Task: estimate the vdW-DF-cx result for the VIr3In2(101) surface (No. 123) (11.2 Å thin film).
Answer: electronic DOS in a window of about ±0.2 eV centered on the Fermi energy 0.635 states/eV per atom

Task: estimate the DFT (PBEsol) result for the V2AgO6(100) surface (No. 2) (6.9 Å thin film) (remark: doubtful).
Answer: net spin moment 0.1 μ_B/atom